Simulation summary

At the r²SCAN-D4//ωB97X-D3(BJ) level, the gas-phase dissociative electron attachment e⁻ + BMe2(Me-amd) → BMe2 + Me-amd⁻ (Me-amd: N,N'-dimethylacetamidinato) (remark: not checked against measurements) shows a 0 K thermochemical threshold energy of 3.19 eV.
According to B3LYP-D4/C-PCM, the intermediate of the Sc(OH)$_{2}$(H$_{2}$O)-OSc(OH)$_{2}$(H$_{2}$O) + HF reaction (Sc$_{2}$O$_{3}$ cluster model, Sc–O cleavage, in water) (3 further explicit waters, etchant at 1 mol/L, a path on which the metal first binds the new group; at this point: with the bond whole and a new group other than water on the metal) has a length of the Sc–O bond to the leaving group of 2.081 Å, a d(Sc–F) of the new bond of 1.954 Å and a bond angle between the newly attached and departing groups of 96 deg.
According to HSE06 (partly with r²SCAN force constants) + T-matrix and Boltzmann transport, the point defect Cr$_\text{Zn}$ in B4 zinc(II) oxide (1 × 10^20 defects per cm^3, each with charge +2 and 2 unpaired electrons, no phonon scattering by free carriers) (remark: the same calculation in r2SCAN missed its lab check on dopants that give free carriers; the defect's scattering is probably a little low; leaves out scattering by the defect's spin or reorientation) has a mean defect scattering rate of 1.5 THz phonons of 1.2 ns⁻¹, a mean defect scattering rate of 2 THz phonons of 4.1 ns⁻¹, a mean defect scattering rate of 3 THz phonons of 49 ns⁻¹ and a mean defect scattering rate of 4 THz phonons of 68 ns⁻¹.
At the r²SCAN level, a Ga atom (bonded to 5 O; 2.15 Å from the defect) at an O vacancy holding one H (charge -1; as H on metal; the missing O was bonded to 1 Ga and 3 Zn; nearest metals Zn at 1.7 Å, Zn at 1.9 Å, Ga at 2.2 Å, Zn at 2.6 Å and Ga at 3.2 Å) in amorphous Ga-Zn mixed oxide with a molar Ga-to-Zn ratio of 1:1 (remark: not checked against measurements; a learned potential made the glass; metals trap two of the electrons; without the cell's charged background, about 0.2 eV higher per unit of positive charge; with the core hole its sign may differ) shows an initial-state Ga 1s core-level binding energy shift relative to the Ga average in the defect-free film of -0.31 eV and an initial-state contribution to the Ga 1s binding energy shift, referenced to the same atom with no defect present of -0.04 eV.
According to r²SCAN-D4//ωB97X-D3(BJ), the silyl-transfer reaction SiF$_{4}$ + SiH$_{2}$Cl$_{2}$ → SiHCl$_{2}$SiF$_{3}$ + HF in the gas phase (remark: not checked against measurements) has a 298 K activation enthalpy for the singlet channel measured from the separated-reactant asymptote of 280.3 kJ mol⁻¹.
At the PBEsol on r²SCAN geometries level, scandium diffusion by exchange with a vacancy in Ti$_{2}$AlC [P6$_{3}$/mmc, #194] (substitutional on the Al site, paired with V_Al) (remark: not checked against measurements; a structure wasn't relaxed in its final electronic state) shows a solute–vacancy binding energy (positive = attractive) of 0.01 eV.
At the RPBE//rev-vdW-DF2 level, an atom of oxygen bound to the silicon-terminated (110) face of Mo$_{3}$Si already covered with 3.0 CO units per square nanometer (1.35 nm² surface supercell) (remark: the same calculation in rev-vdW-DF2 missed its lab check on clean surfaces) shows a formation energy with H$_{2}$O(g) and H$_{2}$(g) as reference states of -0.34 eV and an E$_{ads}$ − E$_{ads}$(clean surface), positive if weaker of -0.09 eV.
According to r²SCAN, a Ti$_\text{Hf}$-Al$_\text{Zr}$ pair in ordered Hf$_{0.5}$Zr$_{0.5}$O$_{2}$ [Pc, #7] (ordered phase of the alloy, minimum-energy defect configuration at each q) (remark: not checked against measurements) has a relaxation volume (charge state -1, electron reservoir at the VBM) of -4.8 Å³, a relaxation volume for q = -1, E$_{F}$ at the CBM of -6.9 Å³, a sensitivity of the defect formation energy to biaxial tensile strain in the (001) plane, charge state -1, electron chemical potential at the VBM of 92 meV/% and a strain derivative of the defect formation energy under uniaxial tension along [100], charge state -1, Fermi level at the VBM of -23 meV/%.
At the r²SCAN level, a Zn atom (bonded to 4 O at 1.91 to 2.05 Å) in amorphous Ga-Zn mixed oxide with a molar Ga-to-Zn ratio of 5:1 (quenched sample no. 6, free of defects) (remark: such values missed their lab check; a learned potential made the glass) shows a nuclear quadrupole coupling constant C_Q of ⁶⁷Zn of 20.4 MHz and a quadrupole asymmetry parameter η of 0.67.
At the LAK on r²SCAN geometries level, an O atom (bonded to 4 Zn; 3.48 Å from the defect) at interstitial H (charge -1; as a hydroxyl; nearest metals Zn at 2.4 Å, Zn at 2.5 Å, Zn at 2.7 Å, Zn at 2.8 Å and Zn at 2.8 Å) in amorphous In-Zn mixed oxide with a molar In-to-Zn ratio of 1:5 (remark: such values missed their lab check; a learned potential made the glass; it may ionize in a larger cell; metals trap two of the electrons, and in HSE06 such forms are almost never as stable as charge +1) shows a NQCC C_Q for ¹⁷O of 1.80 MHz.
At the r²SCAN level, zinc blende Zn0.67Mg0.33O with S on 2.08% of the anion sites (stress-free, one quasi-random Zn32Mg16O47S cell) (remark: not checked against measurements) shows a ΔE relative to wurtzite of 27.3 meV per formula unit.
According to HSE06, the point defect Au$_\text{Si}$ in zinc blende Si$_{0.5}$Ge$_{0.5}$ (an ordered alloy, charge +1, spin 1, about C1 symmetry, nucleus: Au with 4 Ge at 2.49 to 2.53 Å, part of the defect and with the most spin) (remark: the ground state is unsure) has an atomic spin population (Voronoi partitioning) of 0.325 electrons, an integrated s spin density inside the atomic PAW sphere of -0.006 electrons, a p-orbital spin population in the atom's PAW sphere of 0.141 electrons and a d-projected spin magnetization within the atom's PAW sphere of 0.070 electrons.
According to r²SCAN, C trapped at a vacancy of N in WN [Pm-3m] (C next to 4 W) (remark: not checked against measurements) has an E$_{b}$ of interstitial C to the vacancy (no ZPE, E$_{b}$ > 0 for attraction) of 1.09 eV and a ZPE-corrected binding energy of interstitial carbon to the vacancy (positive for attraction) of 1.09 eV.
At the DD-r²SCAN level, Cd on Ga's site next to Te on P's site in zinc-blende GaP [F-43m] (in its lowest form at each charge) (remark: not checked against measurements) shows a relaxation volume in charge state 0 of 23.4 Å³, a rate of change of formation energy with (001) in-plane biaxial tensile strain at charge 0 of -152 meV/%, a strain derivative of the defect formation energy for uniaxial stress along [110] (tensile strain positive), charge state 0, minimum over defect orientations of -83 meV/% and a strain sensitivity of the defect formation energy under [110] uniaxial tensile stress, signed maximum over orientations (q = 0) of -66 meV/%.
According to RPBE//rev-vdW-DF2, the reaction Co(iPr-amd)2* → Co(CH3CH(CH2)NC(CH3)NCH(CH3)CH3)(iPr-amd)* + H* on Co/Si-terminated CoSi(100) precovered with 5.1 Cl per nm² (1.56 nm² cell, iPr-amd: N,N'-diisopropylacetamidinate) (remark: the surface itself rearranges; the layer rearranges into a higher form than its reference, and a lower one may exist; the clean surface was searched harder than the layer; may be bound too weakly, as this method favours another spin; it binds differently on the clean surface) has a change in apparent activation energy relative to the clean surface, both measured from the gas phase of 5.25 eV.
At the r²SCAN on HSE06 geometries level, a F$_\text{i}$-Sn$_\text{Ga}$ pair in wurtzite gallium(III) nitride [P6$_{3}$mc, #186] (defect charge +1, electron spin 1/2, point symmetry ~C1) shows a sum of F atomic spin populations of 0.06 electrons, a sum of Ga atomic spin populations of -0.01 electrons, a sum of N atomic spin populations of 0.95 electrons and a sum of Sn atomic spin populations of 0.00 electrons.
According to r²SCAN, an O atom (bonded to 4 In; 2.53 Å from the defect) at an O vacancy with one H 3.3 Å away (charge -1; as H on metal; the missing O was bonded to 3 In; the metals nearest to the vacant site are In at 1.4 Å, In at 1.9 Å, In at 2.3 Å, In at 3.1 Å and In at 3.8 Å) in amorphous In$_{2}$O$_{3}$ (remark: such values missed their lab check; a learned potential made the glass; metals trap two of the electrons, and in HSE06 such forms are almost never as stable as charge +1) has a NQCC C_Q for ¹⁷O of -0.76 MHz and a quadrupole asymmetry parameter η of 0.85.
At the ωB97X-D3(BJ) level, the gas-phase adduct of Ta(OH)$_{3}$F$_{2}$ with H$_{2}$O preceding protonolysis to Ta(OH)$_{4}$F and HF (spin-zero state) shows a S$_{rel}$ (298 K, 1 bar, separated reactants as zero) of -130.9 J/(mol K) and a Σq_Hirshfeld (atoms of reactant 1) of -0.22 e.
According to r²SCAN on r²SCAN+rVV10 geometries, the reaction Ga-O + H2S → Ga-SH + H-O of one molecule with one Ga-O bond in a-Ga$_{2}$O$_{3}$ (for cleavage of one 1.79 Å bond chosen for its low transition- and final-state energies, with attack on Ga bound to 4 O and the leaving O bridging 2 Ga at 103°) (remark: the same calculation in r2SCAN+rVV10 missed its lab check on reaction energies; a learned potential made the glass; other bonds change too; the search is unsure in glasses with a metal; the molecule falls apart with next to no barrier; the attacked bond doesn't fully break) has a ΔE$_{r}$ with respect to the isolated gas molecule and the empty glass host (exothermic if < 0) of -0.64 eV.
At the DD-PBE0 on HSE06 geometries level, an O$_\text{As}$-As$_\text{Ga}$ pair in ZB gallium(III) arsenide (charge 0, spin 1/2, about C3v symmetry, nucleus: As with 3 Ga at 2.45 to 2.48 Å and 1 As at 2.49 Å, 2.49 Å from the atom with the most spin, mean of 3 alike) (remark: this charge is never the stable one; the cell is far too small for this state) shows a ⁷⁵As NQCC of 102 MHz and an atomic spin population (Voronoi partitioning) of 0.028 electrons.
According to RPBE//rev-vdW-DF2, the surface reaction CH$_{2}$CHCH$_{2}$_ads → CH$_{2}$CHCH_ads + H_ads on single-crystal Pt(111) has an activation energy (E$_{a}$) relative to the adsorbed reactant state of 0.98 eV.
According to r²SCAN+rVV10, the reaction Si-O + HBr → Si-Br + H-O of one molecule with one Si-O bond in fluorosilicate glass (SiOF) with 7% F (modelled as Si36F8O68) (at one 1.62 Å bond picked for a low transition state, with the attacked Si bonded to 1 F and 3 O, and the leaving O to 2 Si at an angle of 133° to the bond, in the product) (remark: the glass is a bond-switching model) has an interatomic distance from the attacked Si center to the leaving-group O of 3.25 Å, a Si(attacked)–Br(molecule) distance of 2.18 Å, a distance between the attacking molecule's bromine and the transferring hydrogen of 3.34 Å and a leaving O–transferred H separation of 0.96 Å.
According to RPBE + harmonic transition-state theory on rescaled rev-vdW-DF2 geometries and vibrations, inward transport of nitrogen atoms at the (111)-oriented molybdenum surface (N coverage 9.7 nm⁻² (5 per cell), least strongly bound atom, lowest-energy adsorption site → lowest-energy subsurface site (depth ≤ 2.15 Å), others stay on the surface) (remark: not checked against measurements; the layer reconstructs the surface, and other reconstructions may be lower; a whole plane shifted sideways, so it may depend on the slab's size; rough, as the saddle is mainly a motion of other atoms; the saddle leads to a state with another adatom moved) has a log₁₀ rate constant (s⁻¹) at 200 °C of -10.6, a log₁₀ rate constant (s⁻¹) at 300 °C of -6.5 and a log₁₀ rate constant (s⁻¹) at 400 °C of -3.6.
According to RPBE, zirconium mononitride [Fm$\bar{3}$m, #225] (uniaxial deformation normal to the (110) planes, Poisson effect suppressed) has a true stress at 1.2% tensile strain of 4.80 GPa, a true stress at 3% tensile strain of 11.3 GPa, a true stress at 6% tensile strain of 20.5 GPa, a true stress at 9% tensile strain of 27.7 GPa, a true stress at 12% tensile strain of 33.3 GPa and a true stress at 15% tensile strain of 37.3 GPa.